DFT results

ScZr2Ni2 (space group C2/m, no. 12) was studied in r2SCAN, where its density equals 6.37 g/cm³, its energy above competing phases equals 43 meV/atom, its cohesive energy equals 5.30 eV/atom and its states at Fermi level equals 0.77 per eV per atom.

Within r²SCAN+rVV10, PbCdS2 (space group Fd-3m, no. 227) is found to have an energy of formation of -0.69 eV per atom.

Ta3Re4Al (space group I4/mmm, no. 139) was studied in r2SCAN, where its volume equals 15.8 Å³ per atom.

Within r²SCAN+U, scaled to measurement, Ca(BF4)2 (space group P4/nnc, no. 126) is found to have an energy of Mn²⁺'s emission from r2SCAN+U of 2.74 eV.